DFT results

| Formula | Space group | Functional | Result |
|---|---|---|---|
| HfN2Nb | P-3m1 | LAK | calculated bandgap energy 0.00 eV |
| CdSTe4Zn4 | Imm2 | r²SCAN+rVV10 | CBM effective mass 0.12 mₑ |
| Cd3Se4Zn | R3m | PET-OMat-S (machine-learned potential) | lowest optical phonon frequency at Γ (imaginary shown as negative) 30.06 cm^-1 |
| Zn4SSe2Te | P-4m2 | DFT (PBEsol) | E_f -0.61 eV/atom |